Crystal & Symmetry & System & Method & Result \\
\hline
Mo$_2$W$_2$PdPt$_7$ & #25 & +1.5% biaxial strain in the (001) plane & DFT-r2SCAN & density of states within about 0.4 eV of the Fermi level 0.554 states/eV per atom; energy relative to the unstrained cell 11.91 meV/atom; mean in-plane stress, positive in tension 8.242 GPa \\
CaLaGdCu$_6$ & #194 & - & DFT-PBEsol & density of states within about 0.4 eV of the Fermi level 0.710 states/eV per atom; spin polarisation near the Fermi level -14.09 %; highest zone-centre vibration of the computed cell 229.8 cm⁻¹; largest spin moment on one atom 7.034 μB \\
In$_5$Te$_6$ & #12 & -3% biaxial strain in the (010) plane & v2-sregTM & density of states within about 0.4 eV of the Fermi level 0.297 states/eV per atom \\
Hf$_3$CN$_2$ & #12 & C2/m order with 44% unlike pairs & DFT-r2SCAN & density of states within about 0.4 eV of the Fermi level 0.239 states/eV per atom; energy relative to the C2/m order with 50% unlike pairs -2.172 meV/atom \\
Ba$_2$LuBiO$_6$ & #123 & P4/mmm order with 33% unlike pairs & TASK & density of states within about 0.4 eV of the Fermi level 0.148 states/eV per atom \\
GeIn4STe6 & P-3m1 & -1% biaxial strain in the (0001) plane & rev-vdW-DF2 & density of states within about 0.4 eV of the Fermi level 0.400 states/eV per atom; energy relative to the unstrained cell 1.041 meV/atom; mean in-plane stress, positive in tension -0.564 GPa \\
PtNi$_4$ & #139 & no spin & DFT-HSE06 & density of states within about 0.4 eV of the Fermi level 1.042 states/eV per atom; energy relative to the ferromagnetic start 370.4 meV per Ni atom \\
NbW$_3$Se$_7$Te & #156 & +3% uniaxial strain along [1-100], other dimensions held & GFN1-xTB (tight binding) & density of states within about 0.4 eV of the Fermi level 0.355 states/eV per atom \\